monoclinic Pd₅Pt₂In₂ in C2/m by DFT-r2SCAN => Im ε_inter at ħω = 3 eV 9.8, Im ε_inter at ħω = 5 eV 5.8
orthorhombic Pt₃In₂Si in Cmcm by DFT-r2SCAN => Im ε_inter at ħω = 3 eV 11, Im ε_inter at ħω = 5 eV 9.0
orthorhombic Pd₂AgSe in Cmcm by DFT-r2SCAN => Im ε_inter at ħω = 3 eV 9.1, Im ε_inter at ħω = 5 eV 5.1
monoclinic ZnIn₆Sn₂ in C2/m by DFT-r2SCAN => Im ε_inter at ħω = 0.5 eV 246, Im ε_inter at ħω = 0.75 eV 152, Im ε_inter at ħω = 1 eV 81, Im ε_inter at ħω = 1.25 eV 52, Im ε_inter at ħω = 1.5 eV 38, Im ε_inter at ħω = 2 eV 17
tetragonal Hf₂TiIn in P4/mmm by DFT-r2SCAN => Im ε_inter at ħω = 3 eV 12, Im ε_inter at ħω = 5 eV 8.4
In12Sn3Bi in P4/mmm by DFT-r2SCAN => Im ε_inter at ħω = 0.5 eV 148, Im ε_inter at ħω = 0.75 eV 75, Im ε_inter at ħω = 1 eV 57, Im ε_inter at ħω = 1.25 eV 45, Im ε_inter at ħω = 1.5 eV 34, Im ε_inter at ħω = 2 eV 22
tetragonal Mg₂PdAu in P4/mmm by DFT-r2SCAN => Im ε_inter at ħω = 3 eV 5.2, Im ε_inter at ħω = 5 eV 2.7
tetragonal Ba₂Pt₃CuZn₄ in P4̄m2 by DFT-r2SCAN => Im ε_inter at ħω = 3 eV 9.9, Im ε_inter at ħω = 5 eV 4.3
La3Ir4Ga2 in C2/m by DFT-r2SCAN => Im ε_inter at ħω = 3 eV 14, Im ε_inter at ħω = 5 eV 7.9
LaMgGe2 in I41/amd by DFT-r2SCAN => Im ε_inter at ħω = 0.5 eV 51, Im ε_inter at ħω = 0.75 eV 31, Im ε_inter at ħω = 1 eV 29, Im ε_inter at ħω = 1.25 eV 26, Im ε_inter at ħω = 1.5 eV 22, Im ε_inter at ħω = 2 eV 21
monoclinic Sc₆As₃TeS₂ in C2/m by DFT-r2SCAN => Im ε_inter at ħω = 3 eV 8.5, Im ε_inter at ħω = 5 eV 9.1
orthorhombic IrSi₂ in Cmce by DFT-r2SCAN => Im ε_inter at ħω = 0.5 eV 53, Im ε_inter at ħω = 0.75 eV 23, Im ε_inter at ħω = 1 eV 12, Im ε_inter at ħω = 1.25 eV 10, Im ε_inter at ħω = 1.5 eV 9.5, Im ε_inter at ħω = 2 eV 12